DFT results

With HSE06 hybrid DFT, we obtain for Y on Hf's site next to Zr on Hf's site in monoclinic HfO2 in P21/c (charge +1, spin 1, about C1 symmetry, nucleus: Zr with 7 O at 2.00 to 2.27 Å, part of the defect, 3.65 Å from the atom with the most spin) a net spin within the atom's Voronoi cell of -0.001 electrons and a N_d↑ − N_d↓ in the atom's PAW sphere of -0.001 electrons.
With HSE06 hybrid DFT, we obtain for fluorine at an interstitial site neighboring titanium incorporated on the silicon sublattice in 4H-carborundum in P63mc, no. 186 (4H polytype, charge 0, spin 1/2, on the quasi-cubic site of Si, about Cs symmetry, nucleus: Si with 4 C at 1.81 to 1.96 Å and 1 Ti at 2.58 Å, 2.58 Å from the atom with the most spin) (remark: this charge is never the stable one) a net spin within the atom's Voronoi cell of 0.035 electrons, a local p-channel spin population (PAW-sphere projection) of -0.003 electrons and a N_d↑ − N_d↓ in the atom's PAW sphere of 0.016 electrons.